Computed values

- Nb-doped Σ3(110) twist grain boundary in bcc molybdenum, solute coverage of one atom per 0.84 nm²: GGA-PBEsol (remark: only its sign in r2SCAN was checked against measurements) Rice-Wang change in cleavage work per impurity atom (negative when embrittling), impurity at its minimum-energy site on either cleaved surface -0.23 eV